Calculated properties

Zn2Hg2SSeTe2 (#42) by PET-OMAD-S (machine-learned potential) → G_VRH 16.81 GPa, aggregate Young's modulus Y (VRH) 45.43 GPa, maximum phonon frequency at Γ (simulation cell) 261.6 cm-1, ΔE_mix vs. I-42m Hg4SSeTe2 and I-42m Zn4SSeTe2 13.00 meV atom⁻¹, Hill-averaged Poisson ratio 0.351, longitudinal wave speed cL in a polycrystal 3.274 km s⁻¹
Na2MgZnAs2 (#115) by HSE06 hybrid DFT → mean atomic volume 22 A^3/atom